amorphous InGaZnO4 with 6.9 OH per nm², band of the O-H stretch of OH bonded to Ga and In (one mode per cell) at the reacting site before the step O-H* + SiH3(NiPr2) → O-SiH3* + HNiPr2, 1.2 nm² cell; rev-vdW-DF2 (remark: not checked against measurements; one small patch, and a learned potential made the glass); absolute IR intensity A per cell (E-field perpendicular to the surface) 11 km/mol
bulk AlN (P63mc) in which selenium occupies 2.78% of the nitrogen positions (impurity density 1.3×10²¹ cm⁻³), supercell with periodic neutral dopants, lattice constants from r2SCAN for the undoped host, m site, no spin-orbit; TASK on r²SCAN geometries (remark: not checked against measurements); dopant-induced VB edge shift (host-core reference) 0.033 eV; unfolded spectral weight of the valence band maximum 89 %; Se character at the top of the valence band 8.3 %; spin splitting at the top of the valence band (E_minority − E_majority) 0.013 eV; CBM shift upon doping, with host-core alignment -0.023 eV; Bloch character retained by the conduction band edge 75 %
amorphous phase of In-Ga-Zn-O with 1:4:1 cation stoichiometry, Ga atom (neighbours O at 1.77, 1.87 and 1.90 Å; H at 1.74 Å; nearest metal Ga at 3.15 Å; 1.74 Å from the defect) at an O vacancy holding one H (charge +1; as H on metal; the missing O was bonded to 1 In and 2 Ga; nearest metals Ga at 1.8 Å, Ga at 1.9 Å, In at 2.4 Å, Ga at 3.2 Å and Ga at 3.5 Å); LAK ΔSCF on r²SCAN geometries (remark: not checked against measurements; a learned potential made the glass; without the cell's charged background, about 0.2 eV higher per unit of positive charge); Ga 2p core-level binding energy shift relative to the Ga average in the defect-free film 0.35 eV
hydroxylated hexagonal La2O3(0001), with 10.0 OH per nm², Si atom (in Cl2HSi; bonded to H and 2 Cl, and to O of the surface) of reacted SiHCl3 (split into Cl2HSi (on O) and Cl (on La)), coverage 0.83 per nm²; HSE06 ΔSCF on r²SCAN+rVV10 geometries (remark: its lab check passed, but had no case like this; one of several forms of this termination; the surface is metastable, as it has a lower form; other products may be lower; a little less sure, as it converged slowly); Si 2p3/2 binding energy (referenced to the vacuum level of the adsorbate-free surface, calibrated to one measured line) 106.48 eV
reaction in which aqueous acid, as H3O⁺, hydrolyzes the Ge–N bond of a GeF3-NHGe(OH)3 cluster mimicking an oxidized germanium nitride surface, 3 added explicit waters, c(etchant) = 1 mol/L, along the associative path; ωB97M-V/SMD//B3LYP-D4 (remark: this method missed its lab check; probably too high, as the hydronium must stay beside the bond); ΔG‡(25 °C, largest rise from reactants or any earlier minimum, incl. off-path) 54.9 kJ/mol; common logarithm of the transition-state theory (TST) rate per bond per second in 1 molar etchant at 25 °C 3.2
CoAl (Pm-3m), sheared along [001] on the (110) plane with hydrostatic pressure held at 8 GPa, remaining stresses relaxed, stress and strain referenced to the hydrostatically compressed crystal; RPBE; shear component of the Cauchy stress at an imposed shear strain of 21% 22.5 GPa; shear component of the Cauchy stress at an imposed shear strain of 24.5% 23.5 GPa; shear component of the Cauchy stress at an imposed shear strain of 28% 23.6 GPa; shear component of the Cauchy stress at an imposed shear strain of 31.5% 23.2 GPa; shear component of the Cauchy stress at an imposed shear strain of 35% 22.2 GPa
amorphous Ga-Zn-O with Ga:Zn = 1:1, Zn atom (neighbours O at 1.91, 2.00 and 2.05 Å; H at 1.62 Å; nearest metal Zn at 2.82 Å; 1.62 Å from the defect) at an O vacancy holding two H (charge 0; as two H on metals; the missing O was bonded to 2 Ga and 1 Zn; nearest metals Ga at 1.7 Å, Ga at 2.0 Å, Zn at 2.4 Å, Zn at 3.0 Å and Zn at 3.3 Å); r2SCAN meta-GGA (remark: such values missed their lab check; a learned potential made the glass); ⁶⁷Zn quadrupole coupling C_Q (eQV_zz/h) -17.2 MHz; η_Q 0.24
La_Ta in a-Ru37Ta37N26, unweighted average over sites; RPBE on r²SCAN geometries (remark: not checked against measurements; a learned potential made the glass; some hops don't start from their lowest state; only 1 site gave a value; sites were chosen for an easy hop of the host's atom); defect-pair binding energy with a neighbouring V_Ta (positive: attractive, negative: repulsive) 0.18 eV; migration barrier into a neighboring Ta vacancy 0.26 eV; Q − Q_self for the vacancy hop, with Ta as the self-diffusing atom (barrier difference less binding) -1.49 eV
rutile TiO2 (P42/mnm), Al on Ti's site next to Ga on Ti's site, charge -2, atom: Al with 6 O at 1.89 to 1.95 Å, part of the defect; r2SCAN meta-GGA; ground-state Bader charge of Al 2.54 e
amorphous In-Ga-Zn oxide (In:Ga:Zn = 2:1:2), H atom (of a hydroxyl; nearest O at 0.974 and 2.15 Å; its O has Zn at 1.97 Å (which has 4 O), In at 2.10 Å (5 O)) at an O vacancy holding two H (charge +2; as one H on metal and a hydroxyl; the missing O was bonded to 3 In and 1 Zn; nearest metals Zn at 1.9 Å, In at 2.1 Å, In at 2.2 Å, Ga at 3.7 Å and In at 3.8 Å); r2SCAN meta-GGA (remark: such values missed their lab check, which had only other elements; a learned potential made the glass); NQCC C_Q for ²H 0.274 MHz; η_Q 0.07
diamond-cubic Ge (Fd-3m), Bi substitutional paired with H in an interstitial position, at the measured lattice, charge 0, C3v symmetry, local vibrational mode: the highest of 2, mainly a stretch of Ge-H; HSE06 hybrid DFT (remark: the cell may be too small); harmonic vibrational frequency (64-site supercell, single k-point) 1801 cm⁻¹
Q³ α-cristobalite SiO2(101) surface (4.9 SiOH nm⁻²), band of the bend of CH bonded to two C and Zr (mixed with the C-C stretch of CH bonded to two C and Zr; the 4th highest in wavenumber of 6 such; 2 modes per cell) at the reacting site after the step O-SiMe3* + ZrCp(NMe2)3 → O-Zr(C5H5)(NMe2)2* + SiMe3(NMe2) (earlier: SiMe3(NMe2) binds at O-H and loses NMe2 as HNMe2), cell covering 1.6 square nanometres; r²SCAN+rVV10 (remark: the product may have lower forms); relative weight of the specified vibration in the band 55 %
Si3N4 on polar-face GaN, Ga atom (bonded to 3 N at 1.95 to 1.99 Å and 1 Ga at 2.84 Å; 1.9 Å from the defect's centre; 6.0 Å into the GaN from the interface at the Ga face (0001) of GaN) at an N vacancy (charge 0; spin moment 1 μB; 6.0 Å into the GaN from the interface at the N face (000-1) of GaN) in a stack; PBEsol ΔSCF on HSE06 geometries (remark: atoms' shifts narrowly missed their lab check; one small model of the interface; the mean of any spin-split line); Ga 2p binding energy shift with respect to the same atom without the defect -0.27 eV
HfO2 (Pca21), La on Hf's site, charge 0, spin 1/2, about C1 symmetry, nucleus: O with 1 O at 2.08 Å, 2 Hf at 2.09 to 2.10 Å and 1 La at 2.32 Å, with the most spin; r²SCAN on HSE06 geometries (remark: a lower, rearranged state exists; the electron may be partly the host's own; in a test radical the isotropic part was over 25% off the all-electron value); a_iso(¹⁷O) -80.4 MHz; ¹⁷O anisotropic hfi parameter (A∥ − a)/2 -81.0 MHz
Mo3Si (Pm-3n), substitutional Sb on the Mo site, chemical potentials bounded by the elemental phases or spontaneous vacancy formation, competing compounds not considered; PBEsol on r²SCAN geometries (remark: not checked against measurements); heat of solution of bulk antimony at the Mo-rich limit 3.43 eV; heat of solution of bulk antimony at the Si-rich limit 2.93 eV
diffusion of the Ru vacancy along the coincidence interface of RuAl(110) with O-terminated α-quartz SiO2(0001), matched at 10:6 surface cells, rotated by 0°, SiO2 strained by 1.1% and -1%; r2SCAN meta-GGA (remark: this method missed its lab check; an idealized interface; the host has moments that may be an artifact; not relaxed in its magnetic state; the interface was relaxed in a higher electronic state); migration energy barrier in the [001] direction 5.04 eV